| compound | symmetry | system | functional | remark | surface energy [J/m2] |
|---|---|---|---|---|---|
| ordered Ga0.5Al0.5N(11-20) surface | #156 | film thickness 9.5 Å | r2SCAN meta-GGA | doubtful: it includes the strain energy of another functional's geometry | 2.2 |
| ZrCuSiAs(100) surface | #129 | film thickness 5.5 Å | optB88-vdW | doubtful: it includes the strain energy of another functional's geometry | 1.9 |
| h-TiAl2(010) surface | - | film thickness 12.1 Å | DFT (PBEsol) | - | 1.7 |
| MgZnO2 | R3m | (11-20) surface, 4.9 Å film | DFT (PBE) | - | 1.1 |
| Co3Ru(0001) surface | #194 | film thickness 4.0 Å | r2SCAN meta-GGA | doubtful: it includes the strain energy of another functional's geometry | 2.1 |
| NiAs-type CrTe(10-10) surface | #194 | film thickness 3.5 Å | DFT-LDA | doubtful: it includes the strain energy of another functional's geometry | 0.6 |
| In3PAsSb(100) surface | #44 | film thickness 6.5 Å | LAK | doubtful: it includes the strain energy of another functional's geometry | 0.6 |
| MgTaN2(110) surface | #123 | film thickness 8.7 Å | r2SCAN meta-GGA | - | 1.3 |